First-principles data

* orthorhombic GaAlNP (Pmc2<sub>1</sub>, No. 26): PBE electron effective mass m* 0.21 mₑ
* rhombohedral cobalt monoaluminide (CoAl) (R-3m, No. 166), no spin: PBE a-axis lattice constant 2.697 Å, c 11.64 Å, density ρ 5.833 g cm⁻³, mean NN distance 2.488 Å; vs observed: Co0.4989Al0.4989 (alloy, B2, Pm-3m): density = 6000 kg/m³ (polycrystal)
* monoclinic Ge<sub>3</sub>Si<sub>3</sub>N<sub>8</sub> (Cc, No. 9), +3% biaxial strain in the (001) plane: PBEsol energy difference ΔE with respect to the unstrained lattice 25.40 meV per atom, average in-plane stress (σ<sub>xx</sub> + σ<sub>yy</sub>)/2 (tensile > 0) 11.70 GPa
* rhombohedral Ag<sub>2</sub>Cu<sub>3</sub>NiAl<sub>2</sub> (R3m, No. 160), at 3 GPa: PBE calculated VBM–CBM gap 0.0 eV